At the r²SCAN level, Nb (space group Pm-3n) shows a D(E) averaged from about 0.4 eV below to about 0.4 eV above EF of 1.316 states/eV per atom and a frequency of the highest optical mode at Γ in the computed cell of 230.4 cm-1.